Computed values

When the neutral carbon interstitial ($\mathrm{C_{i}}$) in ordered Ta$_{0.5}$Nb$_{0.5}$S$_{2}$ [#187] (24-atom cell) is calculated with DFT (PBE) (remark: doubtful), the density of states within about 0.4 eV of the Fermi energy is 0.531 states/eV per atom.